Simulation summary

Compound & System & Method & Remark & out-of-plane IR intensity per cell [km/mol] \\
\hline
Ru(0001) (clean) & band of the C-C stretch of CH bonded to two C and Ru (mixed with the bend of CH bonded to two C and Ru; the 4th highest in wavenumber of 4 such; one mode per cell) at the reacting site after the step C5H5* → C5H4* + H* (earlier: Cp is adsorbed alone), supercell cross-section 1.0 nm² & rev-vdW-DF2 & not checked against measurements; the product may have lower forms & 0.0 \\